Compound, System, Functional, Remark, Result
c-Ge (Fd-3m) at a substitutional Ga doping level of 2.0×10²⁰ cm⁻³ (atomic fraction 0.463%), "periodic array of neutral dopants, at the undoped r2SCAN lattice, conduction band edge taken at L", r2SCAN meta-GGA, the same calculation in HSE06 missed its lab check, change from spin-orbit coupling in the optical effective mass (undoped host with as many holes in rigid bands) 19 %
"monoclinic (P21/c) ZrO2 with Ga on 3.12% of the cation sites, Sc on 3.12% of the cation sites and compensating vacancies on 1.56% of the O sites", "stress-free, one quasi-random Zr30GaScO63 cell", DFT (PBEsol), not checked against measurements, shortest edge of the pseudocubic cell 5.131 Å; middle edge of the pseudocubic cell 5.195 Å; longest edge of the pseudocubic cell 5.286 Å
beta-Ga2O3, "H interstitial next to a Ca substitutional on Ga, charge 0, at a 6-fold site of Ga, C1 symmetry, atom: the defect's H, with 1 O as neighbours", r2SCAN meta-GGA, -, "single-atom (Einstein) wavenumber (stiffest axis, with all other atoms held) 2838 cm-1; single-atom (Einstein) wavenumber (middle axis, with all other atoms held) 1294 cm-1; single-atom (Einstein) wavenumber (softest axis, with all other atoms held) 912 cm-1"
alpha-Ge, "substitutional B next to substitutional As, at the measured lattice, charge 0, atom: Ge with 3 Ge at 2.45 to 2.47 Å and 1 As at 2.52 Å, 2.5 Å from the defect", HSE06 ΔSCF on r²SCAN geometries, such values missed their lab check; one k-point can split like atoms by about 0.3 eV, core-level Ge 2p binding-energy shift (relative to the perfect crystal) 0.32 eV